Calculated properties

According to r2SCAN+U, MnAl2Sb2(PO4)6 (#148) has an E_VBM − E_VBM(opposite spin) of 0.32 eV and an opposite-spin CBM relative to the overall CBM of 0.03 eV.

According to r²SCAN, Ba5In2Sn (I4/mcm) has an average net Bader charge per Ba atom of 1.06 e, an average net Bader charge per In atom of -1.49 e and an average net Bader charge per Sn atom of -2.31 e.